First-principles data

Σ = 9 (11 11 -1)_1/(-1-11)_2 asymmetrical tilt boundary about [1-10] in f.c.c. rhodium | r²SCAN (remark: not checked against measurements) | work of separation, W_sep: 3.59 J/m2
(11-22)[1-100] symmetric tilt grain boundary in hcp Zr | GGA-PBEsol (remark: not checked against measurements; a lower structure may exist; the work of separation may be too high; the boundary is a wide layer) | work of separation, W_sep: 3.59 J/m2